Calculated properties

MgCd2Zn3S6 (space group P31m, no. 157)
functional: LDA
electron band mass: 0.16 m_0

Na5LiO6 (space group R32, no. 155)
functional: HSE06
electron band mass: 0.61 m_0

molybdenum ditelluride (MoTe2) (space group P-6m2, no. 187), two-dimensional structure, 1-layer
functional: rVV10
electron band mass: 0.58 m_0

BaPb2Sc4O9 (space group R-3m)
functional: r²SCAN
electron band mass: 0.37 m_0